First-principles data

Calculations on selenium vacancy in free-standing single-layer InSe with rev-vdW-DF2 yield a most stable charge state for E_F at midgap of 0.00 e.
Calculations on acetone adsorbed on bare Si(100), with buckled dimers (p(2×2)) (intact molecule, surface coverage 0.85 nm^-2) with r2SCAN+rVV10 yield a substrate deformation energy E_def,sub of 0.35 eV, an adsorbate contribution to the deformation energy of 2.79 eV, a ΔE_int of the deformed adsorbate and slab of -5.40 eV and a nonlocal vdW term of the adsorption energy of -0.25 eV.
With DD-PBE0 on HSE06 geometries, we obtain for B_Si in 3C-CSi (F-43m) (3C polytype, charge 0, spin 1/2, about C3v symmetry, nucleus: C with 3 Si at 1.86 Å, with the most spin) a ¹³C isotropic hyperfine parameter a_iso of 73.6 MHz, a dipolar ¹³C hyperfine coupling constant T (A∥ = a_iso + 2T) of 50.5 MHz and a Voronoi spin population of the atom of 0.559 electrons.
Calculations on tetragonal (P42/nmc) ZrO2 co-doped with La on 6.25% and Gd on 6.25% of the cation sites, with compensating vacancies on 3.12% of the O sites (0 GPa, Zr28La2Gd2O62 quasirandom supercell, single configuration) with r2SCAN+rVV10 (remark: not checked against measurements) yield an average ion-clamped dielectric constant ε_∞ of 4.99.
Calculations on the H_i–Al_Ga center in wurtzite GaN (charge -1, Cs symmetry, local vibrational mode: the 3rd highest of 6) with r2SCAN yield a change in harmonic wavenumber upon deuteration at the defect's H site of -344.3 1/cm and a harmonic frequency ratio r = ω(H)/ω(D) for deuterium substitution of the defect's hydrogen of 1.366.
With scalar-relativistic PBE0, we obtain for an isolated system of one neutral neon atom and one neutral phosphorus atom (spin-polarized (unrestricted), lowest state found) (remark: unlike r2SCAN's) a N↑ − N↓ at 1.8 Å separation of 1.
With RPBE//rev-vdW-DF2, we obtain for the reaction 3 IrF6(g) + 19/2 SiH3N(CH3)2(g) → Ir3Si5(s) + 9/2 SiF4(g) + 19/2 HN(CH3)2(g) + 19/2 H2(g) (remark: this method missed its lab check, putting depositions too far uphill) a ΔE_el for the reaction of -42.97 eV, a ΔG at 200 °C with each gas at 1 bar of -48.27 eV, a ΔG at 300 °C with each gas at 1 bar of -49.42 eV and a ΔG at 400 °C with each gas at 1 bar of -50.58 eV.
Calculations on the H-loss step SiH3CH3* → SiH2CH3* + H* on the ScSi(010) slab (Sc/Si-terminated, bulk cell edges c < a < b) with RPBE//rev-vdW-DF2 yield a forward activation barrier from the adsorbed reactant of 0.23 eV and an apparent activation energy relative to the gas-phase reactant of -0.25 eV.